Simulation summary

At the vdW-DF3-opt2 level, TaScSe2S2 in C2/m shows a mass density of 5.61 g/cm3, a signed distance to the hull of all other phases (positive above) of 79 meV atom⁻¹ and a DOS at the Fermi level of 0.20 per eV per atom.
According to LDA, MgZn2-type Au2K has a mass density of 11.33 g/cm3 and a DOS at the Fermi level of 0.24 per eV per atom.
At the r2SCAN level, La2NBr2Cl in Ibam shows a mass density of 5.15 g/cm3, a signed distance to the hull of all other phases (positive above) of -11 meV atom⁻¹ and a cohesive energy Ec of 5.12 eV atom⁻¹.
At the PBEsol level, PtB in P-3m1 shows a mass density of 14.99 g/cm3 and a DOS at the Fermi level of 0.09 per eV per atom. Experimentally, PtB (hexagonal, P63/mmc) has a density of 17.25 g/cm³ (theoretical density from lattice).
At the r2SCAN level, Rb2KTeO3F in Cm shows a mass density of 3.91 g/cm3, a signed distance to the hull of all other phases (positive above) of 4 meV atom⁻¹ and a cohesive energy Ec of 3.69 eV atom⁻¹.
According to r2SCAN, In4Ti3 in I4/mmm has a mass density of 7.17 g/cm3, a cohesive energy Ec of 3.55 eV atom⁻¹ and a DOS at the Fermi level of 0.569 per eV per atom.
At the rev-vdW-DF2 level, In2PH4I3 in P3m1 shows a mass density of 4.37 g/cm3 and a signed distance to the hull of all other phases (positive above) of 40 meV atom⁻¹.
According to r2SCAN, YHSe in P-6m2 has a mass density of 5.61 g/cm3, a signed distance to the hull of all other phases (positive above) of -89 meV atom⁻¹ and a cohesive energy Ec of 4.66 eV atom⁻¹.
According to r2SCAN, AgMgY in P-62m has a mass density of 5.21 g/cm3, a signed distance to the hull of all other phases (positive above) of -23 meV atom⁻¹, a cohesive energy Ec of 3.19 eV atom⁻¹ and a DOS at the Fermi level of 0.80 per eV per atom.
According to r2SCAN, VNb3Ba2O12 in P1 has a mass density of 5.41 g/cm3.
According to r2SCAN, Zr3Th2B10 in P6/mmm has a mass density of 8.12 g/cm3, a signed distance to the hull of all other phases (positive above) of 31 meV atom⁻¹, a cohesive energy Ec of 6.86 eV atom⁻¹ and a DOS at the Fermi level of 0.11 per eV per atom.
According to r2SCAN, TlOCN in Ima2 has a mass density of 5.77 g/cm3, a signed distance to the hull of all other phases (positive above) of 90 meV atom⁻¹ and a cohesive energy Ec of 4.86 eV atom⁻¹.